Computed values

Pb3SnS4 in Cmmm; SCAN (remark: doubtful: it includes the strain energy of another functional's geometry); relative energy taking the C2/m atomic ordering with 42% unlike-species pairs as zero: 0.450 meV/atom